Computed values

We ran PBEsol on Ge diffusion along the Σ9 (221)[1-10] symmetric tilt grain boundary in fcc Al (remark: the same calculation in r2SCAN missed its lab check) and found that its energy change on segregation from the lowest-energy site in bulk Al (negative if energetically favourable) is -0.23 eV.